| compound | space group | method | bulk elastic modulus [GPa] |
|---|---|---|---|
| tetragonal Pd3TiMg2 | #123 | DFT-r2SCAN | 102 |
| Zr6MoZn | I4/mmm | DFT-r2SCAN | 107 |
| Sc3TeSe | P21/m | DFT-r2SCAN | 71 |
| hexagonal ordered CaAs0.5P0.5 | #187 | r2SCAN+rVV10 | 52 |
| Sr2Cu3O2Se2 | I4/mmm | DFT-r2SCAN | 78 |
| monoclinic Mn4(C2O4)(PO4)2·2H2O | #14 | r2SCAN+U+rVV10 | 68 |
| orthorhombic AgPd4Cr | #47 | DFT-r2SCAN | 155 |
| monoclinic Y3Ca4S8 | #12 | DFT-r2SCAN | 68 |
| rhombohedral GeI2 | #166 | r2SCAN+rVV10 | 18 |
| tetragonal IrRuZrY | #99 | DFT-r2SCAN | 158 |
| orthorhombic Al7Ni5Sc | #44 | DFT-r2SCAN | 146 |
| tetragonal GaAu4Ba2Si3 | #115 | DFT-r2SCAN | 82 |